DFT results

Crystal; Case; Method; Remark; NQCC C_Q for ¹⁷O [MHz]; EFG asymmetry parameter η
amorphous InGaZnO4 of low density (5.53 g/cm³); "O atom (bonded to 2 In and 1 Ga; 3.64 Å from the defect) at interstitial H (charge +1; as a hydroxyl; nearest metals In at 2.6 Å, In at 2.6 Å, Zn at 2.8 Å, Ga at 3.0 Å and Ga at 3.0 Å)"; r2SCAN meta-GGA; "such values missed their lab check; a learned potential made the glass"; 6.87; 0.15